DFT results

Task: estimate the PET-OMat-S+D3(BJ) (machine-learned potential) result for SrGaAlSe₄ (P4/nbm, #125).
Answer: formation energy per atom -1.15 eV per atom

Task: estimate the HISS+SOC result for the NbCoCuIn(110) surface (F4̄3m, #216) (10.8 Å thick film).
Answer: E_vac − E_F 4.62 eV

Task: estimate the SCAN+rVV10 result for a neutral In antisite on the Cr site in InCrO₃ (R3̄, #148) (supercell of 40 atoms).
Answer: net μ_spin per cell 21 μB and maximum site-projected spin moment 2.841 μB

Task: estimate the r²SCAN result for Sr₆ZnBi₂ (P6̄2m, #189).
Answer: lowest optical-branch frequency at the BZ center (negative for an imaginary mode) 44.27 cm^-1

Q: What does GGA-PBEsol give for Ga substituting for V in C15 TaV2 (Fd-3m) (1 in 16)?
A: The substitution energy is -0.83 eV.

Task: estimate the SevenNet-l3i5 (machine-learned potential) result for the CoGaGe(100) surface (P4/nmm, #129) (7.8 Å thick film).
Answer: surface formation energy 0.78 J/m^2

Task: estimate the sX-LDA result for the RbAuSeS₂(100) surface (C2/c, #15) (12.1 Å thick film).
Answer: ionisation energy 5.40 eV

Task: estimate the r²SCAN result for the YAgS₂(100) surface (C2, #5) (16.6 Å thick film).
Answer: average nearest-neighbour interatomic distance 2.575 Å, slab thickness between the outermost nuclei 16.21 Å and min. internuclear distance 2.420 Å

Task: estimate the r²SCAN result for a neutral Pt vacancy in YbPt2 (Fd-3m) (24-atom cell, Yb-rich) (remark: doubtful).
Answer: defect formation energy 0.88 eV

Q: What does HSE give for a neutral Zn interstitial in HgZn5Te6 (P-4m2) (24-atom cell, from the pure elements) (remark: doubtful: it includes the strain energy of another functional's geometry)?
A: The defect formation energy is 1.63 eV.

Q: What does vdW-DF-cx give for the BaRhIrSn₂(100) surface (P4/nmm, #129) (6.9 Å thick film)?
A: The E_vac − E_F is 3.25 eV.

Q: What does HSE give for Se on the Cl site in BaO₆Cl₂ (Fdd2, #43) (1 in every 8 substituted)?
A: The lattice parameter along the a axis is 11.99 Å, the unit-cell edge length b is 13.43 Å, the unit-cell parameter c is 7.862 Å, the average distance from the dopant site to its 3 nearest neighbors is 1.644 Å and the per-atom volume change ΔV/V_0 is 1.437 %.

Task: estimate the r2SCAN+rVV10 result for a neutral Hf antisite on the Al site in HfFePtAl (F4̄3m, #216) (supercell of 32 atoms).
Answer: N(E) within ~0.4 eV of E_F 0.428 states/eV per atom, electron spin polarization in an energy window around E_F 27.25 %, net μ_spin per cell 9 μB and maximum site-projected spin moment 1.566 μB

Task: estimate the DFT-LDA result for Cl on the O site (next to 2 Ge and 1 Ti) in TiGeO₄ (Pmc2₁, #26) (1 in every 16 substituted) (remark: doubtful: the moment doesn't fit the electron count, so bands are partly filled on this k-mesh).
Answer: net μ_spin per cell 0.661 μB and maximum site-projected spin moment 0.168 μB

Task: estimate the N12 result for a (101̄0)-cut slab of CuSe₂ (~10 Å thick, outermost Se replaced by S).
Answer: N(E) within ~0.2 eV of E_F 0.492 states/eV per atom

Q: What does r²SCAN give for the CaRuAsF(100) surface (P4/nmm, #129) (8.1 Å thick film)?
A: The N(E) within ~0.2 eV of E_F is 0.316 states/eV per atom.

Q: What does HSE give for TiTa₅ (P2₁/m, #11)?
A: The N(E) within ~0.4 eV of E_F is 1.096 states/eV per atom.

Task: estimate the SCAN result for Ca on the Sr site in SrSnO₃ (Imma, #74) (1 in every 6 substituted) (remark: doubtful: it includes the strain energy of another functional's geometry).
Answer: substitution energy 0.13 eV

Task: estimate the r²SCAN result for a neutral missing Sb atom in Mg₂ScSbO₆ (R3, #146) (supercell of 40 atoms).
Answer: average outward movement of the atoms coordinating the defect site 0.232 Å and largest displacement of a host atom 0.304 Å

Q: What does r2SCAN+D3(BJ)-ATM give for a neutral missing Cd atom in ZrCd₃ (Pm3̄m, #221) (supercell size: 32 atoms, chemical potential limit: Cd-rich)?
A: The defect formation energy is 1.87 eV.

Task: estimate the r²SCAN result for MnAlSi (P4/nmm, #129).
Answer: lattice parameter along the a axis 3.781 Å and unit-cell parameter c 5.846 Å

Q: What does r²SCAN give for Sr₄Ag₆AlGaSn₈ (I4̄2m, #121) (remark: doubtful: the cell and its end members may not have kept one structure)?
A: The mixing enthalpy with respect to P4̄m2 Sr₂Ag₃AlSn₄ and P4̄m2 Sr₂Ag₃GaSn₄ is 0.193 meV/atom.

Q: What does HSE give for a sheet of MgV2O2F8?
A: The ionisation energy is 11.21 eV.

Task: estimate the r2SCAN+rVV10 result for Hf₃Ti₂VN₆ (P3m1, #156).
Answer: N(E) within ~0.4 eV of E_F 0.448 states/eV per atom

Q: What does PBEsol+SOC give for V₂FeS₄ (C2/m, #12)?
A: The net spin moment is 0.37 μB/atom.

Q: What does BEEF-vdW give for the (110) surface of NbRhCoGa (F-43m) (6.4 Å film)?
A: The E_vac − E_F is 4.55 eV.

Task: estimate the DFT-LDA result for the AgCuNiSn(010) surface (P2₁/m, #11) (4.3 Å thick film) (remark: doubtful: it includes the strain energy of another functional's geometry).
Answer: surface formation energy 1.39 J/m^2

Q: What does r²SCAN give for Cs₂CuAuCl₆ (I4/mmm, #139)?
A: The formation energy per atom is -1.34 eV per atom.

Task: estimate the HISS result for a free-standing 2D crystal of SnBiSbTe₄.
Answer: ionisation energy 5.36 eV

Task: estimate the r²SCAN result for a neutral missing As atom (site 3 of 4) in In₅AlAs₆ (R3, #146) (supercell of 48 atoms).
Answer: calculated largest gap near E_F 0.958 eV and calculated energy gap between occupied and unoccupied states 0.000 eV

Q: What does TM give for a neutral missing In atom in YInAl₂N₄ (I4̄, #82) (40-atom supercell, referenced to the pure elements) (remark: doubtful: it includes the strain energy of another functional's geometry)?
A: The defect formation energy is 5.08 eV.

Q: What does LDA+U give for Ba2TiSnO6 (Amm2)?
A: The calculated largest gap near E_F is 1.909 eV and the calculated energy gap between occupied and unoccupied states is 1.909 eV.